Calculated properties

When HfZrPtS6 (P3m1) is calculated with rVV10, the average electron effective mass is 0.65 m_e.

When TiAl2MgO6 (R-3) is calculated with DFT-HSE06 (remark: doubtful), the average electron effective mass is 3.69 m_e.

We ran vdW-DF3-opt1 on AlRbCl6 (P1) (remark: doubtful) and found that its average electron effective mass is 3.08 m_e.

When ZnCdGeO4 (Imma) is calculated with DFT-r2SCAN, the average electron effective mass is 0.23 m_e.

We ran DFT-HSE06 on AgMg2InO4 (I-42m) and found that its average electron effective mass is 0.30 m_e.

We ran HSE06+D3(BJ) on Sn3S4Se2 (Cm) (remark: doubtful) and found that its average electron effective mass is 0.34 m_e.

When NaSr2InI2Br4 (P1) is calculated with DFT-PBEsol, the average electron effective mass is 0.94 m_e.

When AgYNa2Br6 (R3) is calculated with DFT-r2SCAN, the average electron effective mass is 0.57 m_e.

When ordered SrSi0.5Ge0.5N2 (I-4) is calculated with DFT-PBEsol, the average electron effective mass is 0.32 m_e.

When TlKH2I4 (I422) is calculated with vdW-DF2 (remark: doubtful), the average electron effective mass is 0.41 m_e.

We ran DFT-PBEsol on Mg3GeS4 (I-42m) and found that its average electron effective mass is 0.52 m_e.

We ran rVV10 on Bi2As3P3S12 (Pm) and found that its average electron effective mass is 0.29 m_e.